| compound | space group | theory | result |
|---|---|---|---|
| Tc6Cu4Sr7O21 | No. 69 | r2SCAN+U | density 5.71 g/cm³; states at Fermi level 0.139 per eV per atom |
| Yb2MoN4 | Fddd | r²SCAN | density 8.30 g/cm³; energy above competing phases 35 meV/atom; cohesive energy 5.21 eV/atom |